Computed values

HfSnS3Se (space group P3m1)
functional: GW (G0W0 from LDA)
calculated E_g (direct): 1.938 eV

ordered Ge0.75Sn0.25 (space group Cmmm)
functional: DFT-PBE
electronic density of states near the Fermi level (within about 0.2 eV): 0.436 states/eV per atom

ordered AlAs0.5Sb0.5 (space group Pmn21)
functional: hybrid DFT (HSE06)
calculated bandgap energy: 1.53 eV

trigonal selenium (space group P3221)
functional: HSE06@PBE
calculated bandgap energy: 0.98 eV
lab value: band gap 1.8 eV (298 K)

ordered Ge0.125Si0.875 (space group P-43m), (001) in-plane biaxial strain of -2.25%
functional: GFN1-xTB (tight binding)
remark: without LO-TO splitting
ω_max(Γ): 460 1/cm

YScAl2N4 (space group P2/m), -1.5% biaxial strain in the (001) plane
functional: DFT (LDA)
strain energy: 8.136 meV/atom
average in-plane stress (σ_xx + σ_yy)/2 (tensile > 0): -8.431 GPa

Mg5ZnP2BiAs (space group Amm2)
functional: PET-MAD-S 1.6 (machine-learned potential)
formation energy: -0.43 eV/atom

Cd4Mn2Se3Te3 (space group Pm)
functional: hybrid DFT (HSE06)
calculated bandgap energy: 1.27 eV